Calculated properties

## Ru(chd) adsorbed on Ru(10-15) precovered with 13.3 O per nm², 1.35 nm² cell, chd: 1,3-cyclohexadiene
rev-vdW-DF2 results
remark: the layer rearranges into a higher form than its reference, and a lower one may exist; the search may have missed a lower arrangement of the layer
net Bader charge on the adsorbate: 1.24 e
work function change on adsorption: -1.31 eV
highest harmonic wavenumber of the adsorbate: 3096 cm-1

## HCN adsorbed on Ir(111) precovered with 3.9 N per nm², 1.03 nm² cell
rev-vdW-DF2 results
net Bader charge on the adsorbate: -0.01 e
work function change on adsorption: -1.22 eV
highest harmonic wavenumber of the adsorbate: 3368 cm-1